β-trisilicon tetranitride, complex formed by the H interstitial and the H interstitial, N↑ − N↓ equivalent to 1 μB at q = -1 and 0 μB at q = -2, higher-lying local minimum at q = -1
functional: DD-r²SCAN
remark: one charge is never the lowest (negative U); the pair isn't bound at some charges
mass-weighted atomic displacement between the relaxed -1 and -2 charge states: 1.42 amu^½ Å
maximum atomic displacement between charge states -1 and -2: 0.31 Å

wurtzite AlN (space group P63mc), As on Al's site, net spin 1 μB at charge +1 and 0 μB at charge 0
functional: HISS
remark: one charge is never the lowest (negative U); such values missed their lab check
vertical emission energy for radiative capture of an electron by the defect in charge state +1: 1.66 eV
vertical absorption energy for exciting an electron from the defect at charge 0 to the conduction band: 4.80 eV
vertical optical emission energy, defect to valence band, charge 0 before capture: 1.82 eV
vertical optical ionization energy, hole to the valence band, initial charge state +1: 4.95 eV

Zn2SnO4 (space group P4122), Re on Sn's site
functional: HSE
shortest Re–O separation, defect charge +3: 1.77 Å
Δr(Re) from the lattice site, q = +3: 0.09 Å
shortest Re–O separation, defect charge +2: 1.77 Å
Δr(Re) from the lattice site, q = +2: 0.06 Å
shortest Re–O separation, defect charge +1: 1.89 Å
Δr(Re) from the lattice site, q = +1: 0.00 Å

hafnium zirconate (space group #7), complex formed by a Ga dopant on a Hf site and a Ta dopant on a Hf site, polar orthorhombic phase, Hf and Zr in alternate (001) planes, charge -1, spin 1/2, about C1 symmetry, nucleus: Ga with 6 O at 1.94 to 2.24 Å, part of the defect, 3.69 Å from the atom with the most spin
functional: DD-PBE0 on HSE06 geometries
⁶⁹Ga quadrupolar coupling constant C_Q: 8.81 MHz
net unpaired spin inside the atomic Voronoi polyhedron: 0.000 electrons